compound & symmetry & functional & remark & onset of direct absorption at 1 per μm [eV] & calculated onset above band gap [eV] & onset of direct absorption at 10 per μm [eV] & direct absorption at 589 nm [per μm] & efficiency of an ideal solar cell 0.5 μm thick by direct absorption [%] \\
\hline
CdTlBr₂F & P2₁/m & r2SCAN+rVV10 shifted to the HSE06 gap & - & 4.26 & 0.04 & 4.67 & 0.00 & 0.0 \\
Zr₄Ag₂K₃F₂₃ & P2₁/c & r2SCAN shifted to the HSE06 gap & - & 3.20 & 0.05 & 4.71 & 0.00 & 1.2 \\
C₁₄H₁₂CdN₈S₂ & P1̄ & r2SCAN+rVV10 shifted to the HSE06 gap & - & 3.23 & 0.22 & 3.61 & 0.00 & 1.7 \\
SrP₆N₁₂H₄ & Fmm2 & r2SCAN shifted to the HSE06 gap & - & 6.23 & 0.21 & 6.73 & 0.00 & 0.0 \\
PdLi₂TeO₆ & Pnn2 & r2SCAN shifted to the HSE06 gap & - & 3.37 & 0.19 & 3.48 & 0.00 & 2.0 \\
C8H6Mn2O6S3 & P21/m & r2SCAN+rVV10 shifted to the HSE06 gap & - & 3.78 & 0.07 & 4.45 & 0.00 & 0.3 \\
Cs₄GeBr₆ & R3̄c & r2SCAN+rVV10 shifted to the HSE06 gap & - & 4.37 & 0.03 & 4.50 & 0.00 & 0.0 \\
NaLa(NH2)4 & Cc & r2SCAN shifted to the HSE06 gap & - & 4.57 & 0.44 & 5.32 & 0.00 & 0.0 \\
BaNi2V2O8 & R-3 & r2SCAN+U shifted to the HSE06 gap & - & 4.20 & 0.00 & 4.57 & 0.00 & 0.0 \\
Na4TiO4 & P-1 & r2SCAN shifted to the HSE06 gap & - & 5.58 & 0.63 & 6.31 & 0.00 & 0.0 \\
C₄H₂₂Cl₃O₁₀Pr & P1̄ & r2SCAN+rVV10 shifted to the HSE06 gap & 4f levels left out & 7.06 & 0.35 & 7.75 & 0.00 & 0.0 \\
C₂₂H₃₂N₁₂O₁₀Zn & P1̄ & r2SCAN+rVV10 shifted to the HSE06 gap & - & 3.85 & 0.04 & 4.44 & 0.00 & 0.1 \\